{"compound": "Cu (copper)", "space_group": "Fm-3m, No. 225", "system": "Cl_Cu–Cl_Cu defect pair, cell with 108 lattice sites, actual separation 3.19 Å, nominal site separation 3.57 Å, 4 mutual host neighbours", "method": "r2SCAN", "remark": "this method missed its lab check on indium's pairs in Cu and Ag; the interaction reaches far, so further shells and periodic images may matter", "binding energy (positive if they attract) [eV]": 0.355}